First-principles data

tetragonal AlNi₂Ti₂ (P4/mbm) by PBEsol → B0 162 GPa
tetragonal Pt₃Rh₂ (I4/mmm), neutral antisite Pt on the Rh sublattice (PtRh), 45-atom supercell, Rh-rich conditions by PET-OMat-S (machine-learned potential) → defect formation energy 0.07 eV
monoclinic niobium triselenide (P2₁/m) by rev-vdW-DF2 → density of electronic states g(E) within roughly 0.4 eV on either side of the Fermi level 0.353 states/eV per atom
hexagonal Ga₃FeNb₂ (P6₃/mmc) by PBEsol → mean atomic volume 14.3 A^3/atom